formula; space group; theory; E_CBM − E(Eu²⁺ 5d) [eV]
β-calcium orthosilicate; #14; r2SCAN+U, at the excited state's structure; 1.11